Si(110) surface with each topmost Si atom bonded to one F atom, etch step (*Si)(*SiF)2SiF + HF(g) → (*SiF)2SiF2 + *SiH (HF breaking the Si-Si back bond), 1.25 nm² cell | HSE06-D3(BJ)//r2SCAN+rVV10 (remark: not checked against measurements) | pre-reaction adsorption energy (negative = favorable) -0.17 eV | ΔE (separated reactants → product) -0.57 eV